With HSE06 hybrid DFT, we obtain for Au_i in wurtzite gallium mononitride (space group P63mc) (charge 0, spin 1/2, about C1 symmetry, nucleus: Au with 2 N at 1.99 to 2.04 Å and 5 Ga at 2.29 to 2.69 Å, part of the defect, 2.29 Å from the atom with the most spin) (remark: transition-metal guests' couplings missed their lab check) an A_iso(¹⁹⁷Au) of 10.7 MHz and a dipolar part T of the ¹⁹⁷Au hyperfine coupling (A∥ = a_iso + 2T) of 0.80 MHz.